Calculated properties

crystal & case & functional & remark & result \\
\hline
Si(111), with one CH3 on each top Si atom & C atom (in C2H4; bonded to 2 H and C, and to C of the surface) of reacted C2H4 (turned into C3H7 (with CH3 from the slab, on Si)), coverage 0.87 per nm² & PBEsol ΔSCF on r²SCAN+rVV10 geometries & not checked against measurements; other products may be lower & C 1s binding energy minus that of C bonded to 2 H and C in gaseous C2H4 -1.96 eV \\
gaseous PdCl2(PMe3) & name: dichloro(trimethylphosphine)palladium & G0W0@ωB97X-D3(BJ)//ωB97X-D3(BJ) & not checked against measurements & ionisation energy of occupied level 13, counted from the highest, degenerate levels grouped 14.7 eV; ionisation energy of occupied level 14, counted from the highest, degenerate levels grouped 15.3 eV; ionisation energy of occupied level 15, counted from the highest, degenerate levels grouped 16.0 eV; ionisation energy of occupied level 16, counted from the highest, degenerate levels grouped 16.5 eV; ionisation energy of occupied level 17, counted from the highest, degenerate levels grouped 19.2 eV; ionisation energy of occupied level 18, counted from the highest, degenerate levels grouped 23.3 eV \\
fluorinated rutile SnO2(110) surface with F coverage of 9.3 nm⁻² & reaction Sn(NMe3)* + 4 F* → Sn vacancy + SnF4(NMe3)(g) at a top Sn atom (originally bonded to 5 O and 1 F), in-plane supercell area: 1.29 nm2 & rev-vdW-DF2//r²SCAN+rVV10 & not checked against measurements; a state may be metastable; sensitive to the slab's thickness & etch product desorption energy 3.54 eV \\
non-crystalline In-Zn oxide of metal composition In:Zn = 1:3 & O atom (bonded to 2 In and 2 Zn; 3.48 Å from the defect) at interstitial H (charge +1; as a hydroxyl; nearest metals Zn at 2.4 Å, Zn at 2.5 Å, In at 2.6 Å, In at 2.7 Å and In at 2.7 Å) & LAK on r²SCAN geometries & such values missed their lab check; a learned potential made the glass & ¹⁷O QCC (C_Q) -2.40 MHz \\